Calculated properties

cubic AlP, boron dopant on a phosphorus site, q = -2, defect density 1×10²⁰ cm⁻³, without phonon-carrier scattering / HSE06 (partly with r2SCAN force constants) + T-matrix and Boltzmann transport (remark: the same calculation in r2SCAN missed its lab check on dopants that give free carriers; the defect's scattering is probably a little low) / relative decrease in lattice thermal conductivity κ_L at room temperature: 23 % / increase in thermal resistivity at room temperature: 2.8 m K/kW
diamond cubic Si (Fd-3m), interstitial K, charge +1, no free-carrier scattering, 1e20 defects/cm³ / PBEsol (partly with r2SCAN force constants) + T-matrix and Boltzmann transport (remark: the same calculation in r2SCAN missed its lab check on dopants that give free carriers) / relative decrease in lattice thermal conductivity κ_L at room temperature: 42 % / increase in thermal resistivity at room temperature: 5.5 m K/kW
zinc-blende GeSi, zinc dopant on a silicon site, ordered approximant, net defect charge -2 e, 1×10²⁶ defects/m³, e-ph scattering omitted / PBEsol (partly with r2SCAN force constants) + T-matrix and Boltzmann transport (remark: the same calculation in r2SCAN missed its lab check on dopants that give free carriers; the real, disordered material conducts heat much less well) / relative decrease in lattice thermal conductivity κ_L at room temperature: 52 % / increase in thermal resistivity at room temperature: 9.9 m K/kW
As1 Ga1, molybdenum dopant on a gallium site, q = -1, defect density 1×10²⁰ cm⁻³, without phonon-carrier scattering / r2SCAN + T-matrix and Boltzmann transport (remark: this method missed its lab check on dopants that give free carriers; the defect's scattering is probably a little low; the change in the bonds probably reaches beyond the atoms calculated) / relative decrease in lattice thermal conductivity κ_L at room temperature: 16 % / increase in thermal resistivity at room temperature: 4.5 m K/kW
diamond (C), lithium interstitial, q = -1, defect density 1×10²⁰ cm⁻³, without phonon-carrier scattering / PBEsol (partly with r2SCAN force constants) + T-matrix and Boltzmann transport (remark: the same calculation in r2SCAN missed its lab check on dopants that give free carriers; from a small supercell, whose images affect the defect strongly) / relative decrease in lattice thermal conductivity κ_L at room temperature: 63 % / increase in thermal resistivity at room temperature: 0.73 m K/kW
Ge, substitutional arsenic dopant, q = +1, defect density 1×10²⁰ cm⁻³, without phonon-carrier scattering / PBEsol (partly with r2SCAN force constants) + T-matrix and Boltzmann transport (remark: the same calculation in r2SCAN missed its lab check on dopants that give free carriers; the host's gap nearly or wholly closes in this functional) / relative decrease in lattice thermal conductivity κ_L at room temperature: 3.8 % / increase in thermal resistivity at room temperature: 0.80 m K/kW
Al1 N1, hydrogen dopant on a nitrogen site, direction-averaged, neutral vacancy-interstitial-type complex with hydrogen off-center, concentration 1x10^20 cm^-3 / r2SCAN + T-matrix and Boltzmann transport (remark: this method missed its lab check) / relative decrease in lattice thermal conductivity κ_L at room temperature: 61 % / increase in thermal resistivity at room temperature: 4.5 m K/kW
Ga1 In1 O4 Zn1 (R3m), calcium dopant on an indium site, modeled as ordered, 1 x 10^20 defects per cm^3 of charge -1, ignoring phonon scattering by free carriers, mean over all directions / PBEsol (partly with r2SCAN force constants) + T-matrix and Boltzmann transport (remark: the same calculation in r2SCAN missed its lab check on dopants that give free carriers; the defect's scattering is probably a little low; the real, disordered material conducts heat much less well; probably a little high, from the phonon mesh) / relative decrease in lattice thermal conductivity κ_L at room temperature: 7.1 % / increase in thermal resistivity at room temperature: 3.3 m K/kW
4H-SiC, C vacancy, 4H phase, carbon k position, q = +2, 1×10²⁶ defects/m³, orientation-averaged, no scattering by free electrons or holes / PBEsol (partly with r2SCAN force constants) + T-matrix and Boltzmann transport (remark: the same calculation in r2SCAN missed its lab check on dopants that give free carriers; the defect's scattering is probably a little low; from a small supercell, whose images affect the defect strongly; a lower structure may have been missed; this charge state may not be the stable one) / relative decrease in lattice thermal conductivity κ_L at room temperature: 60 % / increase in thermal resistivity at room temperature: 3.5 m K/kW
cassiterite (SnO₂), carbon dopant on an oxygen site, orientationally averaged, 1×10²⁰ cm⁻³ defects in the +4 charge state, C displaced on relaxation into an interstitial–vacancy-like pair, without phonon–carrier scattering / r2SCAN + T-matrix and Boltzmann transport (remark: this method missed its lab check on dopants that give free carriers; the defect's scattering is probably a little low) / relative decrease in lattice thermal conductivity κ_L at room temperature: 61 % / increase in thermal resistivity at room temperature: 33 m K/kW
Ga1 N1, nickel interstitial, q = +2, S = 2/2, n_def = 1×10²⁰ cm⁻³, without phonon–carrier scattering, orientational average / r2SCAN + T-matrix and Boltzmann transport (remark: this method missed its lab check on dopants that give free carriers; the defect's scattering is probably a little low; leaves out scattering by the defect's spin or reorientation) / relative decrease in lattice thermal conductivity κ_L at room temperature: 51 % / increase in thermal resistivity at room temperature: 4.3 m K/kW
alpha-Ga₂O₃ (R3̄c), magnesium dopant on a gallium site, charge state -1, free-carrier scattering neglected, defect concentration 1 × 10²⁰ cm⁻³, directionally averaged / HSE06 (partly with r2SCAN force constants) + T-matrix and Boltzmann transport (remark: the same calculation in r2SCAN missed its lab check on dopants that give free carriers; the defect's scattering is probably a little low) / relative decrease in lattice thermal conductivity κ_L at room temperature: 3.0 % / increase in thermal resistivity at room temperature: 2.1 m K/kW
In1 P1, molybdenum dopant on an indium site, 1 × 10^20 defects per cm^3, each with charge +1 and 2 unpaired electrons, no phonon scattering by free carriers / PBEsol (partly with r2SCAN force constants) + T-matrix and Boltzmann transport (remark: the same calculation in r2SCAN missed its lab check on dopants that give free carriers; the defect's scattering is probably a little low; leaves out scattering by the defect's spin or reorientation) / relative decrease in lattice thermal conductivity κ_L at room temperature: 46 % / increase in thermal resistivity at room temperature: 17 m K/kW
wurtzite BeO (P63mc), Mg on Be's site, neutral, 1e20 defects/cm³, averaged over directions / r2SCAN + T-matrix and Boltzmann transport (remark: this method missed its lab check) / relative decrease in lattice thermal conductivity κ_L at room temperature: 44 % / increase in thermal resistivity at room temperature: 2.2 m K/kW
rutile GeO2 (P42/mnm), P on Ge's site, charge +1, no free-carrier scattering, 1e20 defects/cm³, averaged over directions / PBEsol (partly with r2SCAN force constants) + T-matrix and Boltzmann transport (remark: the same calculation in r2SCAN missed its lab check on dopants that give free carriers; the defect's scattering is probably a little low) / relative decrease in lattice thermal conductivity κ_L at room temperature: 11 % / increase in thermal resistivity at room temperature: 2.9 m K/kW
β-Si₃N₄ (P6₃/m), platinum dopant on a silicon site, off-centre Pt configuration, q = -4, n_def = 1 × 10^20 cm^-3, phonon–electron scattering omitted, directional avg. / HSE06 (partly with r2SCAN force constants) + T-matrix and Boltzmann transport (remark: the same calculation in r2SCAN missed its lab check on dopants that give free carriers; the defect's scattering is probably a little low; this method makes the pure crystal's conductivity far too high; a defect's relative effect may be much too large) / relative decrease in lattice thermal conductivity κ_L at room temperature: 79 %
zinc-blende BP (F-43m), Sn on B's site, charge +1, no free-carrier scattering, 1e20 defects/cm³ / PBEsol (partly with r2SCAN force constants) + T-matrix and Boltzmann transport (remark: the same calculation in r2SCAN missed its lab check on dopants that give free carriers; from a small supercell, whose images affect the defect strongly) / relative decrease in lattice thermal conductivity κ_L at room temperature: 72 % / increase in thermal resistivity at room temperature: 5.1 m K/kW
bixbyite In₂O₃, nitrogen dopant on an oxygen site, net charge +3, 2 unpaired e⁻, N relaxes away from the ideal site, 1E20 defects/cc, no scattering by free electrons or holes / PBEsol (partly with r2SCAN force constants) + T-matrix and Boltzmann transport (remark: the same calculation in r2SCAN missed its lab check on dopants that give free carriers; the defect's scattering is probably a little low; leaves out scattering by the defect's spin or reorientation; rough, as an atom is too loosely held to be harmonic) / relative decrease in lattice thermal conductivity κ_L at room temperature: 42 % / increase in thermal resistivity at room temperature: 56 m K/kW
In1 N1, N vacancy, charge state +3, free-carrier scattering neglected, defect concentration 1 × 10²⁰ cm⁻³, directionally averaged / r2SCAN + T-matrix and Boltzmann transport (remark: this method missed its lab check on dopants that give free carriers; the defect's scattering is probably a little low; a lower structure may have been missed; this charge state may not be the stable one) / relative decrease in lattice thermal conductivity κ_L at room temperature: 66 % / increase in thermal resistivity at room temperature: 17 m K/kW
wurtzite ZnO (P63mc), Sn on Zn's site, charge +2, no free-carrier scattering, 1e20 defects/cm³, averaged over directions / PBEsol (partly with r2SCAN force constants) + T-matrix and Boltzmann transport (remark: the same calculation in r2SCAN missed its lab check on dopants that give free carriers; the defect's scattering is probably a little low; the change in the bonds probably reaches beyond the atoms calculated) / relative decrease in lattice thermal conductivity κ_L at room temperature: 31 % / increase in thermal resistivity at room temperature: 9.5 m K/kW
alpha-Al₂O₃ (R3̄c), hafnium dopant on an aluminum site, neutral defect, S = 1/2, concentration 1 × 10²⁰ cm⁻³, directionally averaged / r2SCAN + T-matrix and Boltzmann transport (remark: this method missed its lab check; leaves out scattering by the defect's spin or reorientation; may not be converged in the phonon mesh) / relative decrease in lattice thermal conductivity κ_L at room temperature: 32 % / increase in thermal resistivity at room temperature: 12 m K/kW
B1 N1 (F4̄3m), sodium dopant on a boron site, q = -2, defect density 1×10²⁰ cm⁻³, without phonon-carrier scattering / HSE06 (partly with r2SCAN force constants) + T-matrix and Boltzmann transport (remark: the same calculation in r2SCAN missed its lab check on dopants that give free carriers; the defect's scattering is probably a little low) / relative decrease in lattice thermal conductivity κ_L at room temperature: 59 % / increase in thermal resistivity at room temperature: 1.6 m K/kW
zinc-blende GaP (F-43m), W on Ga's site, charge +1, 2 unpaired electrons, no free-carrier scattering, 1e20 defects/cm³ / HSE06 (partly with r2SCAN force constants) + T-matrix and Boltzmann transport (remark: the same calculation in r2SCAN missed its lab check on dopants that give free carriers; the defect's scattering is probably a little low; leaves out scattering by the defect's spin or reorientation; from a small supercell, whose images affect the defect strongly) / relative decrease in lattice thermal conductivity κ_L at room temperature: 67 % / increase in thermal resistivity at room temperature: 18 m K/kW
zinc-blende AlAs (F-43m), Ga on Al's site, neutral, 1e20 defects/cm³ / HSE06 (partly with r2SCAN force constants) + T-matrix and Boltzmann transport (remark: the same calculation in r2SCAN missed its lab check) / relative decrease in lattice thermal conductivity κ_L at room temperature: 40 % / increase in thermal resistivity at room temperature: 6.7 m K/kW